Computed values

crystal  symmetry  functional  arithmetic mean of the Voigt and Reuss shear moduli [GPa]  modulus of elasticity (Hill average) [GPa]  Poisson's ratio (Voigt–Reuss–Hill average)  longitudinal wave speed cL in a polycrystal [km s⁻¹]  S-wave velocity of the polycrystalline material [km s⁻¹]  elastic-constant Debye temperature TD [K]
ordered WGe0.5Si1.5  P21/m, #11  PET-OMAD-S (machine-learned potential)  161.3  384.5  0.192  6.332  3.909  535.8